Computed values

crystal, symmetry, system, method, remark, result
orthorhombic Sr2CuF6, No. 64, "uniaxial ε_[100] = +1%, ε_⊥ = 0", DFT-PBEsol, -, calculated band gap E_g 1.3 eV
monoclinic CsK2Cr3Te6, No. 12, "AFM, alternating (001) planes", optPBE-vdW, -, magnetic moment 0.0 μ_B/atom
triclinic C32H34N2O2S2, No. 2, -, HSE06+D3(BJ), doubtful: the cell isn't fully relaxed, calculated band gap E_g 1.3 eV
monoclinic CsSbH, No. 12, -, TASK, -, calculated E_g (direct) 1.670 eV
GaBN2, P3m1, +2% biaxial strain in the (0001) plane, DFT-PBEsol, -, calculated band gap E_g 3.4 eV
rhombohedral MnIr3O8, No. 166, +1% uniaxial strain parallel to [11-20], MS-B86bl, -, magnetic moment 0.2 μ_B/atom
tetragonal LaRu2GeSi, No. 107, ε_biax = +2.25% in the (001) plane, DFT-PBEsol, -, "N(E) within ~0.2 eV of E_F 0.463 states/eV per atom; E(ε) − E(0) 15.34 meV/atom; average in-plane normal stress (+ tensile, − compressive) 6.194 GPa"
Al3S4, C2/m, -, MACE-MPA-0 (machine-learned potential), -, Hill-averaged shear modulus G_H 37.26 GPa; VRH Young's modulus 93.44 GPa; Poisson's ratio (Voigt–Reuss–Hill average) 0.254; polycrystalline longitudinal elastic wave velocity v_l 6.266 km s⁻¹; transverse elastic wave velocity in the polycrystal 3.599 km s⁻¹; Debye temperature from elastic wave velocities 460.6 K
orthorhombic La4PtZn2Pd, No. 25, -, r²SCAN+rVV10, -, formation energy -0.6 eV per atom
orthorhombic Cs2Rh2NiS4, No. 69, -, DFT (r2SCAN), -, length of lattice vector a 6.098 Å; cell length b 10.15 Å; c 14.92 Å; ρ 4.734 g/cc; mean nearest-neighbour distance 2.541 Å
Zn5SeTe4, I-4m2, -, MACE-MPA-0 (machine-learned potential), -, Hill-averaged shear modulus G_H 21.08 GPa; VRH Young's modulus 55.07 GPa; C11 81.15 GPa; C12 22.33 GPa; C13 38.88 GPa; C33 63.69 GPa
tetragonal SrAg2AuGa4, No. 139, +2.4% uniaxial strain parallel to [001], DFT (r2SCAN), -, mean lateral strain ε_lat -1.046 %